Computed values

crystal, system, method, remark, reaction enthalpy at 298 K [eV]
reaction 3 AlH3(N(CH3)3)(g) + MoF6(g) → Mo(s) + 3 AlHF2(g) + 3 N(CH3)3(g) + 3 H2(g), -, ωB97M-V with measured sublimation enthalpies, this method missed its lab check, -7.08
reaction Rh(C2H4)2(acac)(g) + 43/4 O2(g) → Rh(s) + 7 CO2(g) + 2 CO(g) + 15/2 H2O(g), acac: acetylacetonate, CCSD(T) with measured sublimation enthalpies, -, -47.47